With HSE06 hybrid DFT, we obtain for gallium vacancy in the vicinity of the interface between a pseudomorphic Al0.25Ga0.75N layer and GaN(0001) (GaN (000-1) N-face against Al0.25Ga0.75N, interface 2, 4.2 Å into GaN, site bonded to 4 N) (remark: one site in one model; this method missed its lab check) a vertical charge transition level above the GaN VBM (charge 0 → -1) of 1.84 eV, a reorganization energy in the final charge state, q = 0 → -1 of 0.45 eV, a vertical charge transition level above the GaN VBM (charge -1 → 0) of 0.92 eV, a reorganization energy in the final charge state, q = -1 → 0 of 0.47 eV and a ΔQ (0/-1) of 1.7 amu^½ Å.